Q: What does DFT-HSE06 give for a neutral Sr vacancy (VSr) in CuPd4Si3Sr2 [P-4m2] (cell size N_atoms = 30)?
A: The density of states within about 0.4 eV of the Fermi level is 0.404 states/eV per atom.

Task: estimate the BEEF-vdW result for a neutral Pt vacancy (VPt) in CuPt2Zn [R-3m] (cell size N_atoms = 36).
Answer: density of states within about 0.4 eV of the Fermi level 0.469 states/eV per atom

Q: What does DFT-r2SCAN give for Pb on the Li site (PbLi) (site 1 of 2) in Föppl-structure dilithium peroxide (substitution level 1/36)?
A: The substitution energy is 5.81 eV.

Task: estimate the EV93 result for neutral Pd on the Pt site (PdPt) (next to 5 Ge, 2 Pd, 2 Pt and 1 Si) in Ge6Pd3Pt5Si2 [Pm] (cell size N_atoms = 32).
Answer: density of states within about 0.4 eV of the Fermi level 0.282 states/eV per atom